rigid-ion Morse (force field) gives Ba$_{4}$CaSn$_{5}$O$_{15}$ in P4/mmm, no. 123 a shear modulus (Hill average) of 90.72 GPa, a Young's modulus (Hill average) of 227.7 GPa, an elastic constant C11 of 272.9 GPa, an elastic constant C12 of 97.38 GPa, an elastic constant C13 of 94.40 GPa and an elastic constant C33 of 273.9 GPa.